First-principles data

HfSeTe, two-dimensional (2D) nanosheet, +2% biaxial strain in its plane by GGA-PBEsol -> mean distance to the nearest neighbour 2.733 Å, height between the outermost atoms 3.269 Å, shortest distance from Te to its first shell of neighbours 2.886 Å, longest distance from Te to its first shell of neighbours 2.886 Å
tetragonal zinc monoselenide (ZnSe) (P4/nmm, no. 129) by DFT-LDA -> computed band gap 1.36 eV; vs observed: ZnSe (F-43m): band gap 2.6 eV (300 K)
tetragonal Al4PbBaTe8 (P422, no. 89) by GGA-PBE -> volume 34.5 Å³/atom
orthorhombic Sn2AuSb2 (C222, no. 21), -0.75% uniaxial strain along [100] by PET-OMat-S (machine-learned potential) -> volume 26.7 Å³/atom
orthorhombic Ge4Si (Imma, no. 74), -0.75% biaxial strain in the (010) plane by Tersoff (force field) -> volume 21.8 Å³/atom
tetragonal W7Na (P-4m2, no. 115), +1.5% biaxial strain in the (110) plane by PET-OMAD-S (machine-learned potential) -> energy relative to the unstrained cell 7.068 meV/atom, mean in-plane stress, positive in tension 4.632 GPa
cubic BiSn (Fm-3m, no. 225) by r²SCAN -> volume 31.5 Å³/atom
Pt4S4SeTe3 (R3m) by GGA-PBEsol -> density 7.910 g/cm³, mean distance to the nearest neighbour 2.458 Å, lattice constant a 7.346 Å, lattice constant c 18.47 Å, mean distance from the Pt site to its first shell of neighbours 2.485 Å
MgZnO2 (R-3m) by PBE0@PBE -> computed band gap 4.88 eV; vs observed: Mg0.5Zn0.5O (alloy): band gap 4.5 eV (film)
rhombohedral IrLaBa2O6 (R-3, no. 148), +2.4% biaxial strain in the (0001) plane, other dimensions held by rSCAN -> density of states within about 0.2 eV of the Fermi level 0.330 states/eV per atom, spin polarisation near the Fermi level -99.99 %, largest spin moment on one atom 1.207 μB
SnGeSe4 (P-3m1), +1.5% shear strain between [0001] and [1-100] by PBE+D3(BJ) -> mean distance to the nearest neighbour 2.661 Å, shortest distance from Se to its first shell of neighbours 2.602 Å, longest distance from Se to its first shell of neighbours 2.712 Å
trigonal ZrSi3C2Ge2 (P3m1, no. 156) by DFT-LDA -> density of states within about 0.2 eV of the Fermi level 0.379 states/eV per atom